DFT results

r2SCAN+D3(BJ)-ATM run on Ir2O3 in R-3c finished: effective mass of electrons = 2.83 m0